First-principles data

Ca, (0001) film, about 13 Å thick, with La for the outermost Ca / WC / electronic density of states near the Fermi level (within about 0.2 eV) 2.288 states/eV per atom
La3Ti2N6 (101) (space group I4/mmm), 3.9-Å-thick slab / HSE06 / electronic density of states near the Fermi level (within about 0.2 eV) 0.316 states/eV per atom
Pt2In3 (space group P-3m1), Sn substituting for In (11-fold site), 1 in 18 / r2SCAN / electronic density of states near the Fermi level (within about 0.4 eV) 0.241 states/eV per atom
PtSnV2Se8 (space group C2/m), two-dimensional crystal, 2-layer-thick film / rVV10 (remark: doubtful: the cells may differ in a second way, such as a distortion that only some of them made, so their differences needn't come from the stated change) / average nearest-neighbor distance ⟨d_NN⟩ 2.528 angstrom / z_max − z_min of the atomic positions 9.325 angstrom / average interlayer spacing 5.918 angstrom
BaZnGa (space group Pnma) / LDA / electronic density of states near the Fermi level (within about 0.4 eV) 0.656 states/eV per atom
W2IrRh (100) (space group I4/mmm), 7.7-Å-thick slab / HSEsol / work function φ 4.87 eV
HfZrTaSi6 (space group P2), neutral Hf_Ta center, relative to the pure elements, supercell of 36 atoms / r2SCAN / defect formation enthalpy ΔH_f 0.05 eV
Rh5Ge3, (100) slab, roughly 14 Å in thickness, outermost Rh sites occupied by Pt / HSE06 / calculated band gap E_g 0.00 eV
WNi3 (space group P63/mmc) / r2SCAN / volume per atom 11.7 Å3/atom
CoNi2Al2 (10-11) (space group R-3m), 9.1-Å-thick slab / PBEsol (remark: doubtful: the cells may differ in a second way, such as a distortion that only some of them made, so their differences needn't come from the stated change) / E_surf 1.87 J/m^2
Ta4CuTe4Se4 (space group I-4m2), neutral V_Te center, supercell of 26 atoms / r2SCAN / largest host-atom relaxation distance 0.335 angstrom
KBa3Nb4O12 (space group P4/mmm), neutral Nb_i center, relative to the pure elements, supercell of 40 atoms / r2SCAN / defect formation enthalpy ΔH_f 6.82 eV
MgCd4S3Te2 (space group I-4m2) / AM05 (remark: doubtful: it includes the strain energy of another functional's geometry) / enthalpy of formation -0.56 eV per atom
Ni8In2Bi (space group P4/mmm), Pt substituting for Ni (site 2 of 3), 1 in 32 / MACE-MPA-0 (machine-learned potential) / ΔE_sub -0.53 eV
Ca2Ni (space group Pnma), (010) surface, 9.9 Å film / OFR2 / electronic density of states near the Fermi level (within about 0.2 eV) 0.884 states/eV per atom
BaVNiAs2 (space group I-4m2) / r2SCAN / compression modulus 68 GPa
La2Zn4Ga3Sn (space group P-4m2) / PBEsol / electronic density of states near the Fermi level (within about 0.4 eV) 0.281 states/eV per atom
MgCu2SiS4 (space group Pmn21), Re_Si center, on 1 of 4 sublattice sites / TASK (remark: doubtful) / calculated maximum gap around the Fermi energy 0.770 eV; vs experiment: undoped MgCu2SiS4 (orthorhombic, Pmn21): band gap = 3.2 eV
CdHgOSe (space group Pca21) / GAM / calculated band gap E_g 0.00 eV
Ta4N5 (space group I4/m) / optB86b-vdW / electronic density of states near the Fermi level (within about 0.4 eV) 0.194 states/eV per atom
Zr3Pt3ZnAl2 (010) (space group Amm2), 12.2-Å-thick slab / r2SCAN / average nearest-neighbor distance ⟨d_NN⟩ 2.646 angstrom / slab thickness between the outermost nuclei 10.53 angstrom / shortest interatomic distance 2.534 angstrom
Co3Ni5 (space group P2/m) / PBEsol / a-axis lattice constant 4.894 angstrom / b-axis lattice constant 3.464 angstrom / c-axis lattice parameter 5.453 angstrom / density ρ 9.395 g/cc / average nearest-neighbor distance ⟨d_NN⟩ 2.430 angstrom / β (conventional cell) 116.0 degrees
Rh8FeCo (space group Cmmm) / PBEsol / enthalpy of formation 0.01 eV per atom
LaSnSe (space group P4/nmm), neutral Sn_La center, relative to the pure elements, supercell of 24 atoms / mBEEF (remark: doubtful: it includes the strain energy of another functional's geometry) / defect formation enthalpy ΔH_f 4.49 eV